Simulation summary

We ran r²SCAN+rVV10 on r²SCAN geometries on interstitial Ni in amorphous Y2O3 (mean over the most stable site of each cell) (remark: not checked against measurements; a learned potential made the glass; charge or spin leaves the guest in some cells; an electronic state is unsure) and found that its trap level E_t − E_v (0/1-) is 3.71 eV.
When the oxygen vacancy neighboring a carbon-on-aluminum substitution in sapphire (alumina) (total magnetic moment 1 μB for q = +2 and 0 μB for q = +1) is calculated with r²SCAN (remark: one charge is never the lowest (negative U); this method missed its lab check), the trap level E_t − E_v (2+/1+) is 1.79 eV and the trap depth E_c − E_t (2+/1+) is 5.36 eV.